compound  system  functional  remark  isotropic ¹¹⁵In hyperfine coupling [MHz]  principal ¹¹⁵In hyperfine value (smallest in size) [MHz]  principal ¹¹⁵In hyperfine value (middle in size) [MHz]  principal ¹¹⁵In hyperfine value (largest in size) [MHz]
InGaZnO4 (amorphous)  In atom (neighbours O at 2.02, 2.02, 2.10 and 2.21 Å; H at 2.12 Å; nearest metal Zn at 2.93 Å; 2.12 Å from the defect) at an O vacancy holding two H (charge +1; as two H on metals; the missing O was bonded to 2 In, 1 Ga and 1 Zn; nearest metals In at 2.1 Å, Zn at 2.2 Å, Ga at 2.3 Å, In at 2.7 Å and Zn at 3.1 Å)  HSE06 on r2SCAN geometries  a learned potential made the glass; the structure isn't a minimum in HSE06; this method's Ga and In couplings were 30 to 70% too small in two measured radicals; the isotropic part lacks core polarization; this form is never the stable one in HSE06  -171  -155  -178  -180